Within DFT (PBEsol), InGa3Sb4 (P-4m2) (remark: without LO-TO splitting) is found to have a highest-frequency Γ mode without LO–TO splitting of 215 cm-1.